crystal; space group; case; functional; remark; result
pyrochlore La₂Ti₂O₇; #227; -; MACE-MPA-0 (machine-learned potential); without LO-TO splitting; highest zone-center phonon 680 cm⁻¹
hexagonal CrC; #187; keeping the WC lattice; MACE-MPA-0 (machine-learned potential); -; "shear modulus (Hill average) 61.33 GPa; Young's modulus (Hill average) 154.8 GPa; elastic constant C11 224.7 GPa; elastic constant C12 42.27 GPa; elastic constant C13 34.52 GPa; elastic constant C33 309.7 GPa"
Ti4Si3Ge; P2/m; -1% biaxial strain in the (100) plane; PBEsol+SOC; -; calculated band gap 0.00 eV
trigonal Ca₃P₂; #164; -; DFT-r2SCAN; -; volume 26.6 Å³ per atom